Computed values

transition-state theory on r²SCAN+rVV10 gives Hf(NO3)4 adsorbed on a full inhibitor layer of (dimethylamino)trimethylsilane (bound by SiMe3(NMe2) + H* → SiC3H9* + C2H7N; 2.8 per nm²), less one molecule per cell, on amorphous SiO2 film surface with an areal OH density of 4.1/nm² (10 Pa gas pressure, 1.45 nm² cell) (remark: not checked against measurements; one patch of a glass that a learned potential made; the slab has a lower form; with estimated vibrations) a log10 of the equilibrium fractional coverage of the molecular (non-dissociated) precursor state at 250 °C, ignoring its reactions of -6.4.